DFT results

Crystal	Case	Functional	Remark	Result
amorphous HfO2 with 6.7×10¹⁴ OH/cm²	reaction [C2H5O]* + Hf(MeCp)2Me(OMe) → Me* + [C2H5O]Hf(MeCp)2(OMe) (Hf(MeCp)2Me(OMe) = methoxo(methyl)bis(methylcyclopentadienyl)hafnium) at a full inhibitor layer of ethanol (bound by EtOH + OH* → C2H5O* + H2O; 5.9 per nm²), less one molecule per cell,, 1.19 nm² supercell	ωB97M-V//r²SCAN+rVV10	not checked against measurements; one patch of a glass that a learned potential made	energy change of reaction from isolated reactants to adsorbed products -0.84 eV; reaction energy from the separated reactants to the separated products 0.36 eV
a-SiO2 (4.1 Si-CH3/nm²)	reaction RuCp2 → Ru(C5H5)* + C5H5* (opening one of the surface's Si-O bonds; RuCp2 = bis(cyclopentadienyl)ruthenium), 1.45 nm² supercell	rev-vdW-DF2//r²SCAN+rVV10	not checked against measurements; may include the release of crowding strain; one patch of a glass that a learned potential made; the slab may have a lower form	energy change of reaction from isolated reactants to adsorbed products 3.76 eV
pristine Co(0001)	reaction Mo(NtBu)2(NMe2)2 → C12H29MoN4* + H* (by C-H scission; Mo(NtBu)2(NMe2)2 = bis(tert-butylimido)bis(dimethylamido)molybdenum), 1.47 nm² supercell	optB88-vdW//r²SCAN+rVV10	not checked against measurements	energy change of reaction from isolated reactants to adsorbed products -2.30 eV
Si(100)-(2×1), with one Cl on each dimer atom	reaction Hf(NEtMe)4 → Hf(NEtMe)3* + NEtMe* (opening one of the surface's Si-Si bonds; Hf(NEtMe)4 = tetrakis(ethylmethylamido)hafnium), 1.18 nm² cell	rev-vdW-DF2//r²SCAN+rVV10	not checked against measurements	energy change of reaction from isolated reactants to adsorbed products 1.39 eV
wurtzite-type CoO(0001) surface with a bridging OH coverage of 5.7 nm⁻² (model of the native oxide of Co)	reaction SiMe2(NMe2)2 → SiMe2(NMe2)* + NMe2* (SiMe2(NMe2)2 = bis(dimethylamino)dimethylsilane), 1.40 nm² supercell	optB88-vdW//r²SCAN+rVV10	not checked against measurements; this method nearly closes the oxide's gap	energy change of reaction from isolated reactants to adsorbed products -1.44 eV
pristine W(110)	reaction C4H12NSi* → CH3* + C3H9NSi* at a full inhibitor layer of bis(dimethylamino)dimethylsilane (bound by SiMe2(NMe2)2 → SiC4H12N* + C2H6N*; 1.3 per nm²), 1.48 nm² supercell	optB88-vdW//r²SCAN+rVV10	r2SCAN+rVV10 missed its lab check on layers' densities and losses; the products may lie far above their lowest places	reaction energy excluding product desorption 0.49 eV
bare Si0.5Ge0.5(100) slab whose surface dimers are buckled with p(2×2) periodicity	reaction Si3H8 → Si2H5* + SiH3*, 1.22 nm² supercell	optB88-vdW//r²SCAN+rVV10	not checked against measurements; one random arrangement of the alloy	energy change of reaction from isolated reactants to adsorbed products -2.25 eV
TiN(111) fully covered by NH groups sitting where the next N atoms would be	reaction Mo(CO)6 → Mo(CO)5* + CO, 0.93 nm² supercell	rev-vdW-DF2//r²SCAN+rVV10	not checked against measurements	energy change of reaction from isolated reactants to adsorbed products 0.56 eV; reaction energy from the separated reactants to the separated products 0.75 eV; byproduct desorption energy, E_des 0.19 eV
pristine Cu(111)	reaction TiI4 → TiI3* + I*, 0.88 nm² supercell	rev-vdW-DF2//r²SCAN+rVV10	not checked against measurements	energy change of reaction from isolated reactants to adsorbed products -2.32 eV
pristine Ru(0001)	reaction [C4H7O]* + HfCp2Me2 → Me* + [C4H7O]Hf(C5H5)2Me* (HfCp2Me2 = bis(cyclopentadienyl)dimethylhafnium) at a full inhibitor layer of butanal (bound by butanal → C4H7O* + ½ H2; 3.8 per nm²), less one molecule per cell,, 1.57 nm² supercell	r²SCAN+rVV10	not checked against measurements	energy change of reaction from isolated reactants to adsorbed products -1.77 eV
a-Al2O3 (F coverage: 7.2 nm⁻²)	reaction Hf(NEtMe)4 → Hf(NEtMe)3* + NEtMe* (Hf(NEtMe)4 = tetrakis(ethylmethylamido)hafnium), 2.22 nm² supercell	ωB97M-V//r²SCAN+rVV10	not checked against measurements; one patch of a glass that a learned potential made; the slab has a lower form	ΔE, separated reactants → adsorbed products, annealed surface -4.15 eV
amorphous Si3N4 with surface densities of 4.3 NH2 and 4.3 NH per nm²	reaction NH2* + ethanedithiol → C2H5S2* + NH3 (ethanedithiol = 1,2-ethanedithiol), 1.16 nm² supercell	ωB97M-V//r²SCAN+rVV10	not checked against measurements; its edge-sharing tetrahedra may be unusually reactive; one patch of a glass that a learned potential made; the slab has a lower form	energy change of reaction from isolated reactants to adsorbed products -0.72 eV; byproduct desorption energy, E_des 0.52 eV
GaN(0001) with every outermost Ga atom capped, 75% by OH and 25% by H2O	reaction O-H* + MoO2Cl2 → O-MoO2Cl* + HCl, 1.05 nm² supercell	optB88-vdW//r²SCAN+rVV10	not checked against measurements; other bonds change too; the polar slab has an unscreened field; the slab has a lower form	energy change of reaction from isolated reactants to adsorbed products -0.54 eV; reaction energy from the separated reactants to the separated products -0.14 eV; byproduct desorption energy, E_des 0.39 eV
amorphous InGaZnO4 with 6.9×10¹⁴ OH/cm²	reaction MoOCl4 → MoOCl3* + Cl*, 1.16 nm² supercell	rev-vdW-DF2//r²SCAN+rVV10	not checked against measurements; one patch of a glass that a learned potential made; other bonds change too; the slab has a lower form	energy change of reaction from isolated reactants to adsorbed products -2.02 eV
pristine Si–Co–Si trilayer-terminated CoSi2(111)	reaction Ru(tmm)(CO)3 → Ru(tmm)(CO)2* + CO* (Ru(tmm)(CO)3 = tricarbonyl(trimethylenemethane)ruthenium) at a full inhibitor layer of (dimethylamino)trimethylsilane (bound by SiMe3(NMe2) → SiC5H14N* + H*; 2.7 per nm²), 1.10 nm² supercell	rev-vdW-DF2//r²SCAN+rVV10	not checked against measurements; a spectator ligand has slipped on or left its metal	energy change of reaction from isolated reactants to adsorbed products 1.84 eV
SiC (4H polytype, (0001) surface, one H bound to each top Si)	reaction Si-H* + Ru(PhEt)(Et-chd) → Si-Ru(Et-chd)(PhEt·H)* (Ru(PhEt)(Et-chd) = (1-ethyl-1,4-cyclohexadiene)(ethylbenzene)ruthenium), 0.98 nm² supercell	optB88-vdW//r²SCAN+rVV10	not checked against measurements; on the hexagonally stacked one of this polytype's two terraces	energy change of reaction from isolated reactants to adsorbed products 1.48 eV